Within DD-r2SCANH, Ca₂ZnTe₂S (Immm, no. 71) is found to have a calculated energy band gap of 1.74 eV.